compound; case; method; remark; shortest bond length O-Hf [Å]; longest bond length O-Hf [Å]; bond length O-Ta (to the adsorbate) [Å]
hydroxylated monoclinic HfO2(001) surface (7.6 bridging OH/nm²); "surface O atom (bonded to 2 Hf, and to Ta of the adsorbate; 0.6 Å below the adsorbate-free surface's top heavy atom; one of 2 alike) beside the adsorbed product of the step O-H* + Ta(NtBu)(NEt2)3 → O-Ta(NtBu)(NEt2)2* + HNEt2, adsorbate coverage of 0.95 per nm²"; r2SCAN+rVV10; the product may have lower forms; 2.03; 2.12; 2.16